Simulation summary

| formula | system | theory | remark | thermochemical threshold at 0 K [eV] |
|---|---|---|---|---|
| electron-impact ionization of GeH2(AsH3)(g) with fragmentation (ion: GeH2⁺ as weakly associated fragments, neutral: AsH3, outgoing electrons: 2) | - | CCSD(T)//ωB97X-D3(BJ) | not checked against measurements | 9.52 |
| AsH3⁺ + InCl + 2e⁻ fragmentation channel of gas-phase InCl(AsH3) under electron impact | - | r2SCAN-D4//ωB97X-D3(BJ) | not checked against measurements | 9.88 |
| the gas-phase dissociative ionization e⁻ + Cu(nacnac)(CO) → Cu(nacnac)⁺ + CO + 2 e⁻ | nacnac: N,N'-dimethyl-2,4-pentanediiminato | B2GP-PLYP-D3(BJ)//ωB97X-D3(BJ) | not checked against measurements; spin-contaminated | 8.42 |
| the gas-phase dissociative electron attachment e⁻ + HfF(NMe2)3 → HfF(NMe2)2⁻ + NMe2 | - | B2GP-PLYP-D3(BJ)//ωB97X-D3(BJ) | not checked against measurements | 3.77 |
| gas-phase dissociative ionization e⁻ + Ir(EtCp)2 → Ir(EtCp) + EtCp⁺ + 2 e⁻ | - | r2SCAN-D4//ωB97X-D3(BJ) | not checked against measurements; a ground state's spin is unsure | 12.17 |
| electron-impact fragmentation of MoHF4 gas into the cation MoHF3⁺ and the atomic anion F⁻ | - | ωB97M-V//ωB97X-D3(BJ) | not checked against measurements | 10.02 |
| the gas-phase dissociative ionization e⁻ + MoMe(CO)2 → MoMe(CO)⁺ + CO + 2 e⁻ | - | r2SCAN-D4//ωB97X-D3(BJ) | not checked against measurements | 9.02 |
| the gas-phase dissociative ionization e⁻ + GaH3(CO) → GaH3 + CO⁺ + 2 e⁻ | - | ωB97M-V//ωB97X-D3(BJ) | not checked against measurements | 14.49 |
| the gas-phase dissociative electron attachment e⁻ + ZnCp → Zn + Cp⁻ | - | ωB97M-V//ωB97X-D3(BJ) | not checked against measurements | -1.13 |
| gas-phase ion-pair formation e⁻ + BMe(NH3) → B(NH3)⁺ + CH3⁻ + e⁻ | - | r2SCAN-D4//ωB97X-D3(BJ) | not checked against measurements | 9.79 |
| electron-impact cracking of TiCl4(PH3) gas to TiCl4⁺ + PH3 + 2e⁻ | - | B2GP-PLYP-D3(BJ)//ωB97X-D3(BJ) | not checked against measurements | 11.53 |
| gas-phase dissociative electron attachment e⁻ + MgEt(OH) → MgEt + OH⁻ | - | CCSD(T)//ωB97X-D3(BJ) | not checked against measurements | 3.03 |